Simulation summary

KHg₂ in No. 74, +1.2% uniaxial strain along [100] by PBE => average DOS within approximately ±0.2 eV of the Fermi level 0.519 states/eV per atom, strain-induced change in total energy 0.181 meV per atom, σ (uniaxial, tension positive) 0.133 GPa
Hf₂Ti₃SiCN₃ in No. 44, at 6 GPa by PBEsol => average DOS within approximately ±0.2 eV of the Fermi level 0.396 states/eV per atom
La2MnAlO6 in C2/m by PBEsol => average DOS within approximately ±0.2 eV of the Fermi level 0.168 states/eV per atom, spin polarization near E_F 99.98 %, maximum local spin moment 3.513 μB
A15 Nb3Ge in Pm-3n, -1% biaxial strain in the (110) plane by RPBE => average DOS within approximately ±0.2 eV of the Fermi level 1.302 states/eV per atom
Ti₃Al₅ in No. 47 by PBE => average DOS within approximately ±0.2 eV of the Fermi level 0.583 states/eV per atom
TaWMo in No. 42, -3% biaxial strain in the (001) plane by PBE => average DOS within approximately ±0.2 eV of the Fermi level 0.472 states/eV per atom, average v_F 7.990 10⁵ m/s, strain-induced change in total energy 41.39 meV per atom, mean in-plane stress σ_∥ (positive = tensile) -13.69 GPa
SbVS₄ in No. 187, on the lattice of SbNbS4 by rVV10 => average DOS within approximately ±0.2 eV of the Fermi level 0.501 states/eV per atom, spin polarization near E_F 13.51 %, modulus of rigidity (Hill average) 12.80 GPa, E_Hill 33.95 GPa, stiffness matrix element C11 99.91 GPa, stiffness matrix element C12 26.80 GPa
AgPt₃ in No. 221, on the lattice of CuPt3 by PBE => average DOS within approximately ±0.2 eV of the Fermi level 0.824 states/eV per atom, modulus of rigidity (Hill average) 90.68 GPa, E_Hill 247.6 GPa, stiffness matrix element C11 382.5 GPa, stiffness matrix element C12 268.9 GPa, stiffness matrix element C44 124.1 GPa
Ca₂TiNbO₆ in No. 123 by r2SCAN => average DOS within approximately ±0.2 eV of the Fermi level 0.201 states/eV per atom
Zn₃SiTe in No. 47 by PBE+SOC => average DOS within approximately ±0.2 eV of the Fermi level 0.266 states/eV per atom
alpha′-CoFe by PBE => average DOS within approximately ±0.2 eV of the Fermi level 0.719 states/eV per atom, spin polarization near E_F -61.57 %, modulus of rigidity (Hill average) 92.08 GPa, E_Hill 238.0 GPa, stiffness matrix element C11 264.4 GPa, stiffness matrix element C12 154.4 GPa
Au₃CuSn₂ in No. 71 by rSCAN => average DOS within approximately ±0.2 eV of the Fermi level 0.314 states/eV per atom